Simulation summary

Compound & Symmetry & Functional & Remark & E$_{f}$ [eV per atom] \\
\hline
BiVO3 & R3c & r²SCAN & - & -2.0 \\
Mg$_{3}$CuN & Pm$\bar{3}$m & HSE & - & -0.2 \\
W7Ge & I4/mmm & DFT-LDA & doubtful: it includes the strain energy of another functional's geometry & 0.1 \\
Cd4HgS4Te & Cm & HSE & - & -0.6 \\
TlHgBr3 & Pm-3m & r²SCAN & - & -0.8 \\
TlInP$_{2}$S$_{6}$ & P2$_{1}$ & r²SCAN & - & -0.5 \\
Ag2MgSiTe4 & I-4, #82 & HSE & - & -0.4 \\
Rh$_{4}$Pt$_{6}$Ni$_{2}$CuAu$_{3}$ & P1 & GGA-PBEsol & - & 0.0 \\
KRbMnF$_{5}$ & Pmmm & GGA-PBEsol & - & -2.7 \\
C6H4F4Br2As2 & P-1 & DFT-LDA & - & -0.4 \\
Ba$_{2}$SrSb$_{2}$ & P$\bar{3}$m1 & GGA-PBEsol & - & -1.0 \\
ordered PbSe$_{0.5}$S$_{1.5}$ & Pma2 & PET-MAD-S 1.6 (machine-learned potential) & - & -0.4 \\
PbSn2ZnS4 & P2/m & HSE & doubtful: it includes the strain energy of another functional's geometry & -0.4 \\
Ta$_{3}$Mn$_{7}$FeAl & P3m1 & GGA-PBEsol & - & -0.3 \\
Cu$_{2}$ZnSnS$_{2}$Se$_{2}$ & P1 & r²SCAN & - & -0.5 \\
CuFe3Ni3 & R3m & r²SCAN & - & 0.1 \\